| Compound | Space group | System | Functional | Remark | Net magnetic moment [μB/atom] |
|---|---|---|---|---|---|
| NaNiO2(010) slab | P2_1/c | 4.5 Å thick film | GGA-PBEsol | - | 0.2 |
| CoNi4 | I4/m | - | HISS | doubtful: the cells may be in different spin or electronic states, so their differences needn't come from the stated change | 1.0 |